DFT results

Crystal  Space group  Case  Functional  Remark  Result
ordered Hf0.5Zr0.5O2  Pc, monoclinic  pair made of yttrium at the hafnium position and fluorine at the oxygen position (Y_Hf–F_O), polar orthorhombic phase, Hf and Zr in alternate (001) planes, charge -1, spin 1/2, on the O site with 1 Hf and 2 Zr at a mean 2.11 Å, about C1 symmetry, nucleus: Y with 7 O at 2.15 to 3.00 Å and 1 F at 2.32 Å, part of the defect, 3.9 Å from the atom with the most spin  HSE06  hardly checked against measurements for such a metal; this charge is never the stable one; the isotropic part lacks core polarization  yttrium-89 principal hyperfine coupling closest to zero 0.04 MHz; yttrium-89 principal hyperfine coupling of intermediate magnitude 0.09 MHz; ⁸⁹Y principal hyperfine coupling constant (largest in magnitude) -0.15 MHz
hfac ligand stripping from aluminum in Al(hfac)* on Cu(111), with Al and hfac both remaining adsorbed  -  hfac: hexafluoroacetylacetonate  harmonic transition-state theory on RPBE//rev-vdW-DF2  -  log₁₀ of the forward rate constant k_f (s⁻¹) at 200 °C -16.8; log₁₀ of the forward rate constant k_f (s⁻¹) at 300 °C -11.3; log₁₀ of the forward rate constant k_f (s⁻¹) at 400 °C -7.5; common logarithm of the rate constant of the back reaction in s⁻¹ per site, at 300 °C and unit coverages 13.1
Si substituting for Cu at the coincidence interface of Al-terminated θ-CuAl2(001) with Ti(0001)  -  A = 1.08 nm² per solute, coincidence lattice of 3:15 surface meshes, azimuthal rotation 15°, Ti strained by 0.1% and -3.6%  r²SCAN  not checked against measurements; an idealized interface, with no sites tried inside the Ti; the partner has distorted; the host has moments that may be an artifact; the interface was relaxed in a higher electronic state; the conductor would break within itself first; the fracture surfaces are metastable  surface segregation energy (bulk CuAl2 substitutional site → Ti fracture face, negative if segregation is favored) -0.80 eV
wurtzite GaN  P6_3mc, hexagonal  pair made of the gallium vacancy and scandium at the gallium position (V_Ga–Sc_Ga), charge 0, spin 3/2, about Cs symmetry, nucleus: Ga with 4 N at 1.93 to 1.95 Å, 3.89 Å from the atom with the most spin  DD-PBE0 on HSE06 geometries  the isotropic part lacks core polarization  ⁶⁹Ga isotropic hyperfine coupling -30.2 MHz; axial hyperfine coupling constant b of ⁶⁹Ga (with A∥ = a + 2b) 1.13 MHz
low-cristobalite SiO2(101) with 4.9 NH2 per square nanometre  -  etch step (*O)SiF3 + HF(g) + H2O(g) → *OH + H2O(g) + SiF4(g) (HF breaking the last Si-O back bond, with H2O as the proton's relay; once the site has reacted with 2 HF), computational cell spanning 1.63 nm² in the surface plane  r²SCAN+rVV10  the saddle covers only a later part of the step; the surface is metastable, as it has a lower form; charges from the smooth valence density  Bader charge of the reacting Si atom at the transition state 3.30 e; Bader charge of the reacting F atom at the transition state -0.85 e
Ru(0001) slab with H adatoms in threefold fcc sites at full monolayer coverage  -  N atom (bonded to 2 C and Al, and to Ru of the surface; one of 2 alike) of intact adsorbed Al(NMe2)3, surface coverage 0.99 nm⁻²  r²SCAN+rVV10  a bond of the surface opens  shortest N-C bond distance 1.46 Å; length of the longest nitrogen–carbon bond 1.47 Å; d(N–Al) 1.89 Å; r(N_ads–Ru_surf) 2.53 Å; z coordinate relative to the highest non-hydrogen atom of the slab without adsorbate 2.6 Å
AlSb (F-43m) with C on 1.56% of the Al sites (2.7×10²⁰ cm⁻³)  -  periodic array of neutral dopants, at the undoped r2SCAN+rVV10 lattice, no spin-orbit coupling  LAK on r²SCAN geometries  not checked against measurements; one dopant per cell can't show mixed charge states  number of free carriers per dopant atom in the host bands 0.00
a free-standing (011) film of 5 cation layers cut from polar orthorhombic (Pmn21) HfO2  -  indexed on a 3.4 × 5.1 × 3.8 Å cell, with 1 HF taken up on each face per 43 Å² cell, faces named by its polarization as cut  r²SCAN+rVV10  not checked against measurements; the film left that phase as it relaxed, and what it became depends on the search; sensitive to the arrangement of H  electron potential energy in vacuum outside the positive polar surface minus that outside the negative one -0.13 eV
amorphous InGaZnO4 with 6.9 OH groups/nm²  -  C atom (in C8H19N2OW; bonded to N and 3 C; one of 2 alike) of the adsorbed product of the step O-W(NtBu)2(NMe2)* + H2O → O-W(NtBu)2(OH)* + HNMe2 (earlier: W(NtBu)2(NMe2)2 binds at O-H and loses NMe2 as HNMe2), surface coverage 0.86 nm⁻²  PBEsol ΔSCF on r²SCAN+rVV10 geometries  its lab check passed, but had no case like this; one small patch, and a learned potential made the glass; the surface is metastable, as it has a lower form; the product may have lower forms  E_B(C 1s) (adsorbate-free surface E_vac = 0, calibrated to one experimental line) 290.78 eV
cubic InP  F-43m, cubic  pair made of cadmium at the indium position and carbon at the phosphorus position (Cd_In–C_P), charge -1, spin 1/2, about C3v symmetry, nucleus: Cd with 3 P at 2.56 Å and 1 C at 2.67 Å, part of the defect, 2.67 Å from the atom with the most spin  HSE06  the isotropic part lacks core polarization  Fermi contact coupling constant of ¹¹¹Cd 145 MHz; ¹¹¹Cd dipolar hyperfine constant A_dip (A∥ = A_iso + 2A_dip) -36.1 MHz
substitutional N on an O site near the amorphous HfO2/amorphous InGa3Zn2O8 interface  -  mixed Ga/Hf/Zn coordination (1/1/1), 0.6 Å inside a-InGa3Zn2O8 from interface 1  HISS  one site in one model; shallow levels aren't counted; includes a wider rearrangement of the stack; a more oxidized form may be more stable  energetically favored charge state with the Fermi level at the top of the valence band of amorphous InGa3Zn2O8 5 e; stable charge state with the Fermi level at the conduction band minimum of a-InGa3Zn2O8 -1 e
MFM capacitor at V = 0 (film: Pca21 ZrO2 (001), both electrodes: W (110))  -  8 cation planes thick, bcc W strained to fit the film, abrupt single-domain model, polarization counted from cubic fluorite, polarized from bottom to top, with one O moved from the film's outermost layer into the electrode at the bottom interface, one per 80 Å², neutral cell  PBEsol on r²SCAN+rVV10 geometries  the same calculation in r2SCAN+rVV10 missed its lab check  ΔE for O transfer (film → electrode) 2.52 eV
reaction of Mo(OH)2Cl3 with H2O to form Mo(OH)3Cl2 and HCl in the gas phase  -  -  PW6B95-D3(BJ)//ωB97X-D3(BJ)  the same calculation in ωB97M-V missed its lab check on activation energies  doublet TS enthalpy relative to isolated reactants (T = 298 K) 12.5 kJ/mol
loss of one N atom from adsorbed N2O to the Mo(110) surface, leaving NO* and N*, at a CH2CHCH2 precoverage of 2.7 per nm²  -  1.12 nm² of surface per periodic cell  rev-vdW-DF2  not checked against measurements; an adsorbed state may be short-lived; it may split as it lands  energy change of the surface reaction, each species adsorbed on its own -1.79 eV
a-In–Ga–Zn–O with cation ratio In:Ga:Zn = 2:1:2  -  hydroxyl's O at an O vacancy holding two H (charge +2)  LAK ΔSCF on r²SCAN geometries  a learned potential made the glass; without the cell's charged background, about 0.2 eV higher per unit of positive charge; some sites aren't minima in HSE06; some sites include a lasting rearrangement of the glass  mean O 1s core-level binding-energy shift over 7 sites (relative to the O mean in the defect-free film) 1.62 eV; O 1s core-level binding energy shift relative to the O average in the defect-free film (minimum over 7 sites) 1.15 eV; maximum ΔE_B(O 1s) over 7 sites, referenced to the mean for O in the defect-free film 2.04 eV
tetragonal Al3Ru2  I4/mmm, tetragonal  one P atom captured by the Al monovacancy, lowest-energy Al site, P coordinated by 5 Ru and 5 Al  r²SCAN  -  lowest of the three local vibrational mode energies of P (host atoms fixed) 38 meV; intermediate ħω of the three localized P modes in a rigid host lattice 40 meV; energy of the highest of the three local vibrational modes of P in a frozen host lattice 40 meV